Simulation summary

With r²SCAN ΔSCF on r²SCAN+rVV10 geometries, we obtain for an F atom (in a molecule with no bond to the surface; bonded to Cl; accepting an H bond from O; one of 2 alike) of intact adsorbed ClF3 on OH- and H-passivated Si(100)-2×1 (one of each per dimer, OH lining one side of the row and H the other) (coverage = 0.85/nm2) (remark: the surface is metastable, as it has a lower form; at best metastable, as a reacted form is lower; less sure, as electrons probably drifted into a level that the hole pulls down) a F 1s binding energy (referenced to the vacuum level of the adsorbate-free surface, calibrated to one measured line) of 688.67 eV.
Calculations on an F atom (in CHF2; bonded to C, and to Hf of the surface) of reacted CF2 (turned into CHF2 (with H from the slab, on Hf and O)) on amorphous HfO$_2$ with a surface OH density of 6.7 nm⁻² (coverage = 0.84/nm2) with PBEsol ΔSCF on r²SCAN+rVV10 geometries (remark: its lab check passed, but had no case like this; one small patch, and a learned potential made the glass; other products may be lower) yield a F 1s binding energy (referenced to the vacuum level of the adsorbate-free surface, calibrated to one measured line) of 690.85 eV.
With r²SCAN ΔSCF on r²SCAN+rVV10 geometries, we obtain for an F atom (bonded to 2 W of the surface; one of 2 alike) of the adsorbed product of the step WF5* → WF4* + F* (earlier: WF6 dissociates at its bond to F) on adsorbate-free W (110) facet (coverage = 0.88/nm2) (remark: its lab check passed, but had no case like this; the product may have lower forms) a F 1s BE (vs. E$_F$, one-point calibration to experiment) of 684.48 eV.
Calculations on an F atom (bonded to W; F-W 1.95 Å; one of 2 alike) of intact adsorbed WF6 on bare GaN(10-10) (coverage 1.01 per nm²) with HSE06 ΔSCF on r²SCAN+rVV10 geometries (remark: its lab check passed, but had no case like this; partly dissociated, with a bond stretched by over 18%; less sure, as electrons probably drifted into a level that the hole pulls down) yield a F 1s binding energy (referenced to the vacuum level of the adsorbate-free surface, calibrated to one measured line) of 689.77 eV.
With PBEsol ΔSCF on r²SCAN+rVV10 geometries, we obtain for an F atom (bonded to C; one of 2 alike) of intact adsorbed CF2 on adsorbate-free Cu (111) facet (coverage = 1.14/nm2) (remark: its lab check passed, but had no case like this) a F 1s BE (vs. E$_F$, one-point calibration to experiment) of 685.96 eV.
Calculations on an F atom (bonded to Mo, and to In of the surface; one of 2 alike) of intact adsorbed MoF6 on (111)-oriented bixbyite In$_2$O$_3$ with a bare surface (coverage = 0.56/nm2) with PBEsol ΔSCF on r²SCAN+rVV10 geometries (remark: its lab check passed, but had no case like this; partly dissociated, with a bond stretched by over 18%; at best metastable, as a reacted form is lower; a bond of the surface opens) yield a F 1s binding energy (referenced to the vacuum level of the adsorbate-free surface, calibrated to one measured line) of 689.03 eV.
Calculations on an F atom (in F5W; bonded to W, and to 2 La of the surface) of the adsorbed product of the step O-H* + WF6 → O-WF5* + HF on hydroxyl-terminated hexagonal La$_2$O$_3$(0001) with a surface OH density of 10.0 nm⁻² (coverage = 0.83/nm2) with PBEsol ΔSCF on r²SCAN+rVV10 geometries (remark: its lab check passed, but had no case like this; one of several forms of this termination; the surface is metastable, as it has a lower form; the product may have lower forms; a little less sure, as it converged slowly) yield a F 1s binding energy (referenced to the vacuum level of the adsorbate-free surface, calibrated to one measured line) of 687.91 eV.
Calculations on an F atom (in F5W; bonded to W; F-W 1.86 Å) of reacted WF6 (split into F5W (on Ga and O) and F (on Ga)) on bare β-Ga2O3(010) (coverage 0.73 per nm²) with PBEsol ΔSCF on r²SCAN+rVV10 geometries (remark: its lab check passed, but had no case like this; the surface is metastable, as it has a lower form; other products may be lower; less sure, as electrons probably drifted into a level that the hole pulls down) yield a F 1s binding energy (referenced to the vacuum level of the adsorbate-free surface, calibrated to one measured line) of 690.65 eV.
Calculations on an F atom (in C4F4; bonded to C; one of 4 alike) of reacted hexafluorobutadiene (split into 2 × F (on Al) and C4F4 (on Al)) on adsorbate-free Al (111) facet (coverage = 0.91/nm2) with r²SCAN ΔSCF on r²SCAN+rVV10 geometries (remark: its lab check passed, but had no case like this; other products may be lower) yield a F 1s BE (vs. E$_F$, one-point calibration to experiment) of 685.38 eV.
With HSE06 ΔSCF on r²SCAN+rVV10 geometries, we obtain for an F atom (bonded to Ge of the surface; F-surface Ge 1.80 Å) of reacted XeF2 (split into Xe (with no bond to the surface) and 2 × F (on Ge)) on Ge(100)-(2×1) with the dangling bond of every dimer atom saturated by one H (coverage = 0.78/nm2) (remark: its lab check passed, but had no case like this; other products may be lower) a F 1s binding energy (referenced to the vacuum level of the adsorbate-free surface, calibrated to one measured line) of 688.48 eV.
With r²SCAN ΔSCF on HSE06+D3(BJ) geometries, we obtain for an added F atom (bonded to 2 Hf at 2.08 to 2.13 Å with an angle of 105°; 1.4 Å into the amorphous HfO2 from the interface) at an O dangling bond (backed by two Hf) with F in place of the O (charge 0; 1.4 Å into the amorphous HfO2 from the interface) in a stack of a-HfO$_2$-coated WSe$_2$ monolayer (remark: atoms' shifts narrowly missed their lab check; one small model of the interface) a F 1s core binding energy relative to E$_V$ of monolayer WSe$_2$, with one-line calibration to experiment of 684.93 eV.
Calculations on an F atom (in F3Nb; bonded to Nb; one of 3 alike) of the adsorbed product of the step O-H* + O-NbF4* → (O)2NbF3* + HF (earlier: NbF5 monomer binds at O-H and loses F as HF) on amorphous SiO$_2$ with a surface OH density of 4.1 nm⁻² (coverage = 0.69/nm2) with r²SCAN ΔSCF on r²SCAN+rVV10 geometries (remark: its lab check passed, but had no case like this; one small patch, and a learned potential made the glass; the surface is metastable, as it has a lower form; the product may have lower forms) yield a F 1s binding energy (referenced to the vacuum level of the adsorbate-free surface, calibrated to one measured line) of 691.09 eV.
With HSE06 ΔSCF on r²SCAN+rVV10 geometries, we obtain for a surface F atom (bonded to Si, and to Hf of the adsorbate; 0.1 Å below the adsorbate-free surface's top heavy atom) beside intact adsorbed HfF4 on (0001)-oriented β-Si$_3$N$_4$ with 6.0 F per nm² and 6.0 NH per nm² (coverage = 0.67/nm2) (remark: its lab check passed, but had no case like this) a F 1s binding energy (referenced to the vacuum level of the adsorbate-free surface, calibrated to one measured line) of 692.80 eV.
With RPBE ΔSCF on r²SCAN+rVV10 geometries, we obtain for an F atom (in F4Ta; bonded to Ta, and to Ti of the surface; one of 2 alike) of reacted TaF5 (split into F4Ta (on Si and Ti) and F (on Ti)) on bare C54-phase TiSi$_2$(001) (coverage = 0.64/nm2) (remark: its lab check passed, but had no case like this; the thin slab distorts; the surface is metastable, as it has a lower form; other products may be lower) a F 1s BE (vs. E$_F$, one-point calibration to experiment) of 685.14 eV.